Calculated properties

We ran r²SCAN+rVV10 on P-3m1 Rb2PtC2(10-10)/P-3m1 ZrS2(0001) and found that its ideal work of separation (W_sep) is 0.474 J/m², its shortest nearest-neighbor distance across the interface is 3.16 Å and its interfacial dipole is -3.42 eV. We ran r2SCAN on Pt3Pd on amorphous ZrO2 (remark: a learned potential made the glass; this method failed a lab check: effective work function on HfO₂) and found that its effective workfunction Φ_eff is 5.09 eV. We ran r²SCAN+rVV10 with HSE06 band edges on single-layer MoTe2 supported on Ti(10-10) (remark: the sheet didn't stay whole; this method failed a lab check: a barrier's change between two contacts, against spectra) and found that its Ec − EF at the interface is 0.742 eV and its EF − Ev at the interface is 0.634 eV. When Cmcm Sr2Ta2O7(010)/Pm-3m SrTiO3(100), lattice match 2 is calculated with r²SCAN+rVV10, the ideal work of separation (W_sep) is 1.43 J/m², the shortest nearest-neighbor distance across the interface is 2.10 Å and the interfacial dipole is -0.385 eV.